Calculated properties

When ordered CdS0.5Se0.25Te0.25 (C2/m) is calculated with MACE-MPA-0 (machine-learned potential), the formation energy is -0.43 eV/atom.
We ran MACE-MPA-0 (machine-learned potential) on TiCu4S4 (I-42m) and found that its formation energy is -0.61 eV/atom.